Computed values

We ran r²SCAN on Au-197 Mossbauer data on Au4Nb5Si4 [I4/m] and found that its quadrupolar splitting for Au is -0.87 mm/s, its Vzz(Au) is -8.23 ×10²¹ V/m² and its quadrupole asymmetry parameter for gold is 0.04.
We ran r²SCAN on Au-197 Mossbauer data on AuGa12Y3 [P4/mmm] and found that its quadrupolar splitting for Au is 0.50 mm/s, its Vzz(Au) is 4.69 ×10²¹ V/m² and its quadrupole asymmetry parameter for gold is 0.00.
When Au-197 Mossbauer data on AuCu5La6 [Immm] is calculated with r²SCAN, the quadrupolar splitting for Au is 0.18 mm/s, the Vzz(Au) is 1.64 ×10²¹ V/m² and the quadrupole asymmetry parameter for gold is 0.24.
When Au-197 Mossbauer data on Au2Ba3Ga4 [C2/m] is calculated with r²SCAN, the quadrupolar splitting for Au is 3.65 mm/s, the Vzz(Au) is 33.7 ×10²¹ V/m² and the quadrupole asymmetry parameter for gold is 0.36.
When the 197Au Mössbauer spectrum of CuAuF4 [P-1] is calculated with r²SCAN, the quadrupolar splitting for Au is 1.07 mm/s, the Vzz(Au) is 9.12 ×10²¹ V/m² and the quadrupole asymmetry parameter for gold is 0.83.
We ran r²SCAN on Ir-193 Mossbauer data on Ga3IrSr [Cmcm] and found that its quadrupolar splitting for Ir is -1.57 mm/s, its Vzz(Ir) is -9.30 ×10²¹ V/m² and its quadrupole asymmetry parameter for iridium is 0.78.
We ran r²SCAN on Ir-193 Mossbauer data on Ge2IrZr [Immm] and found that its quadrupolar splitting for Ir is 0.89 mm/s, its Vzz(Ir) is 5.18 ×10²¹ V/m² and its quadrupole asymmetry parameter for iridium is 0.85.
We ran r²SCAN on the 193Ir Mössbauer spectrum of WRuIr2 [Cmcm] and found that its quadrupolar splitting for Ir is -1.29 mm/s, its Vzz(Ir) is -8.25 ×10²¹ V/m² and its quadrupole asymmetry parameter for iridium is 0.32.
We ran r²SCAN on the 193Ir Mössbauer spectrum of Ca2IrInC [P4/mmm] and found that its quadrupolar splitting for Ir is -10.83 mm/s, its Vzz(Ir) is -70.3 ×10²¹ V/m² and its quadrupole asymmetry parameter for iridium is 0.00.
When the 193Ir Mössbauer spectrum of MnNi2Ir [P4/mmm] is calculated with r²SCAN, the quadrupolar splitting for Ir is -0.53 mm/s, the Vzz(Ir) is -3.46 ×10²¹ V/m² and the quadrupole asymmetry parameter for iridium is 0.00.
When Au-197 Mossbauer data on AuBaPtSb2 [P21/m] is calculated with r2SCAN+rVV10, the quadrupolar splitting for Au is -0.75 mm/s, the Vzz(Au) is -7.11 ×10²¹ V/m² and the quadrupole asymmetry parameter for gold is 0.04.
When Au-197 Mossbauer data on Au2Gd5Sb [I4/mcm] is calculated with r²SCAN, the quadrupolar splitting for Au is -1.01 mm/s, the Vzz(Au) is -9.01 ×10²¹ V/m² and the quadrupole asymmetry parameter for gold is 0.61.
When Ir-193 Mossbauer data on BaGaGeIr2 [I4mm] is calculated with r²SCAN, the quadrupolar splitting for Ir is 2.03 mm/s, the Vzz(Ir) is 13.1 ×10²¹ V/m² and the quadrupole asymmetry parameter for iridium is 0.10.
We ran r²SCAN on the 197Au Mössbauer spectrum of CaPd5Au2 [I4/mmm] and found that its quadrupolar splitting for Au is 2.40 mm/s, its Vzz(Au) is 22.6 ×10²¹ V/m² and its quadrupole asymmetry parameter for gold is 0.13.
When Ir-193 Mossbauer data on Ir4LaSi4Y [P4/mmm] is calculated with r²SCAN, the quadrupolar splitting for Ir is -0.81 mm/s, the Vzz(Ir) is -5.27 ×10²¹ V/m² and the quadrupole asymmetry parameter for iridium is 0.05.
When Ir-193 Mossbauer data on AgBr6Ir [C2/m] is calculated with r2SCAN+rVV10, the quadrupolar splitting for Ir is 1.79 mm/s, the Vzz(Ir) is 11.5 ×10²¹ V/m² and the quadrupole asymmetry parameter for iridium is 0.26.